Calculated properties

formula; space group; system; functional; ionization potential (IP) [eV]; lab value
ZnTe; P4/nmm; (001) surface; r2SCAN+D4; 5.24; ZnTe (phase not stated): ionisation energy 5.76 eV (photothreshold)
NaSi; C2/c; (100) surface; r2SCAN; 3.30; -